Calculated properties

According to PBEsol, AlB4P3As2 [R3m] has a lowest q = 0 optical phonon frequency ν_opt (minus sign if imaginary) of 83.52 1/cm.

According to r2SCAN+SOC, ordered Cd0.5Hg0.5S [P3m1] has a V/N of 25.6 Å3/atom.